Simulation summary

Calculations on the cesium actinium cadmium telluride CsAcCdTe3 [Cmcm, no. 63] with r2SCAN+rVV10 yield a DOS-weighted average of E − E_VBM over occupied Ac 5f states of -2.06 eV, a Te 5s orbital occupancy per atom of 1.8, a DOS-weighted average of E − E_VBM over occupied Te 5s states of -9.93 eV, a Te 5p orbital occupancy per atom of 4.8 and a DOS-weighted average of E − E_VBM over occupied Te 5p states of -1.31 eV.
Calculations on Rb2Zn3SiP4 [C222, no. 21] with r2SCAN yield a ΔH_f of -0.48 eV atom⁻¹.